crystal & system & method & remark & result \\
\hline
monoclinic HfO2 & Cu_i defect, charge +3, atom: O with 1 Cu at 1.83 Å and 3 Hf at 2.18 to 2.24 Å, 1.8 Å from the defect & r²SCAN ΔSCF & such values missed their lab check & O 1s BE shift due to initial-state effects, relative to the same lattice site in the pristine bulk 2.06 eV \\
a-InGaZnO (In:Ga:Zn = 3:1:2) & In atom (bonded to 5 O at 2.08 to 2.32 Å), defect-free, quenched sample 2 & HSE06 on r²SCAN geometries & such values missed their lab check, which had only other elements; a learned potential made the glass & C_Q (e²qQ/h) of ¹¹⁵In 411 MHz \\
BPSG with an atomic ratio B:P:Si = 3:2:14 (modeled as Si28B6P4O75) & reaction Si-O + NH3 → Si-NH2 + H-O of one molecule with one Si-O bond, at one 1.64 Å bond picked as typical, with the attacked Si bonded to 4 O, and the leaving O to 2 Si at an angle of 128° to the bond, at the transition state & r²SCAN+rVV10 & the glass is a bond-switching model & distance between the attacked Si and the leaving O 2.22 Å; r(Si_attacked–N_molecule) 1.82 Å; d(N_molecule–H_transferred) 1.44 Å; distance between the leaving O and the transferred H 1.07 Å \\
bare α-Al2O3(0001) & F atom (bonded to Mo; F-Mo 1.83 Å; one of 3 alike) of intact adsorbed MoF6, coverage 0.73 per nm² & r²SCAN ΔSCF on r²SCAN+rVV10 geometries & not checked against measurements; partly dissociated, with a bond stretched by over 18%; at best metastable, as a reacted form is lower; a bond of the surface opens; less sure, as electrons probably drifted into a level that the hole pulls down & E_B(F 1s) − E_B(F 1s, F bonded to Mo in MoF6 gas) -2.59 eV; final-state relaxation contribution to the F 1s chemical shift from fluorine bonded to molybdenum in the free MoF6 molecule -1.44 eV \\
MgO (magnesium oxide) & Cd_Mg defect, in its lowest form at each charge & DFT-r2SCAN & the supercell may bias an open shell's anisotropy; not checked against measurements & min. slope of formation energy vs. (001) biaxial tensile strain across orientational variants of the defect, q = +1, E_F = VBM -141 meV/%; biaxial strain coefficient of the defect formation energy ((001) plane, tensile positive), highest value over all orientations, charge state +1, Fermi energy at the valence-band edge -95 meV/%; strain derivative of the defect formation energy for uniaxial stress along [110] (tensile strain positive), charge state +1, E_F at the VBM, minimum over defect orientations -67 meV/%; max. dE_f/dε over orientations (uniaxial stress ∥ [110], tensile ε > 0, q = +1, E_F = E_VBM) -45 meV/% \\
amorphous InGaZnO4 of low density (4.75 g/cm³) & In atom (neighbours O at 2.10, 2.13, 2.23 and 2.33 Å; nearest metal Ga at 2.91 Å; 1.97 Å from the defect) with the most spin in its sphere at an O vacancy (charge +1; the missing O was bonded to 2 In and 1 Ga; nearest metals Ga at 1.9 Å, In at 2.0 Å, In at 2.5 Å, Ga at 3.3 Å and In at 3.7 Å) & DFT-r2SCAN & a learned potential made the glass; this form is never the stable one in HSE06 & s contribution to the local spin moment in the PAW sphere 0.080 electrons; l = 1 projected spin population in the atom's PAW augmentation sphere 0.059 electrons; d-orbital spin population in the atom's PAW sphere 0.012 electrons \\
a-InGaZnO (In:Ga:Zn = 5:1:6) & O atom (bonded to 2 In and 2 Zn; 3.94 Å from the defect) at interstitial H (charge -1; as H on metal; nearest metals In at 1.9 Å, Zn at 1.9 Å, Zn at 2.4 Å, In at 2.5 Å and Ga at 3.2 Å) & HSE06 on r²SCAN geometries & such values missed their lab check; a learned potential made the glass; usually not the lowest form at this charge & ¹⁷O quadrupole coupling constant (C_Q) -3.19 MHz \\
H_i near the a-Al2O3/a-InGa3Zn2O8 interface & 4.1 Å into the amorphous Al2O3 from interface 2, bonded to 1 O at charge +1, bonded to 2 Al at charge -1 & DFT-HSE06 & one site in one model; one charge is only metastable; its depth differs with its charge; this method missed its lab check; includes rebonding & ΔQ = (Σ m_i ΔR_i²)^½ between charge states +1 and -1 11.7 amu^½ Å \\